DFT (r2SCAN) predicts that 119Sn Mössbauer spectroscopy of orthorhombic Ca3NiSn4 in Pmmn, orthorhombic has a mean IS (vs. CaSnO3 or SnO2) of 2.09 mm/s.
r²SCAN shifted to the HSE06 gap predicts that monoclinic NaYMgWO6 in P21, monoclinic has an E_onset (direct absorption, α = 1/μm) of 5.18 eV, a calculated optical absorption onset relative to Eg of 0.10 eV, an E_onset (direct absorption, α = 10/μm) of 5.30 eV, a direct contribution to the absorption coefficient at 589 nm of 0.00 per μm and a photovoltaic efficiency limit of a 0.5 μm film from direct optical transitions of 0.0 %.
DFT (r2SCAN) gives tetragonal Pd12PtZn3 in P4/mmm, tetragonal a heat of formation of -0.25 eV atom⁻¹.
r²SCAN+rVV10 predicts that monoclinic Rb2SnTeS2 in C2/m, monoclinic has an occupied Te 5s band center relative to the valence band maximum of -9.73 eV, a Te 5p orbital occupancy per atom of 4.8, an occupied Te 5p band center relative to the valence band maximum of -0.93 eV, a S 3p orbital occupancy per atom of 4.9 and an occupied S 3p band center relative to the valence band maximum of -1.93 eV.
r²SCAN+rVV10 predicts that tetragonal SrRhBi2 in P4/nmm, tetragonal has a colour parameter L* of 80, a CIE a* of 1, a CIE 1976 b* coordinate of 14 and a C* value in CIELAB color space of 14.
DFT (r2SCAN) gives tetragonal WMn2Ni9 in P4/mmm, tetragonal a W 5d orbital occupancy per atom of 5.1, a W 5d-band center vs. EF (occupied states) of -3.93 eV, a Mn 3d orbital occupancy per atom of 5.7, a Mn 3d-band center vs. EF (occupied states) of -2.70 eV, a Ni 3d orbital occupancy per atom of 8.8 and a Ni 3d-band center vs. EF (occupied states) of -2.33 eV.
DFT (r2SCAN) gives tetragonal TlSmMo2O8 in P4/nnc, tetragonal a Pugh's ratio B/G of 1.77, a longitudinal wave velocity of 4.02 km s⁻¹, a sound velocity vT (shear mode) of 2.28 km s⁻¹, a Debye velocity of 2.54 km s⁻¹, a TD of 303 K and a minimum lattice contribution to the thermal conductivity of 0.77 W/m-K.
DFT (r2SCAN) predicts that CaCo2C2 in I4/mmm has a cell volume per atom of 11.3 Å^3/atom.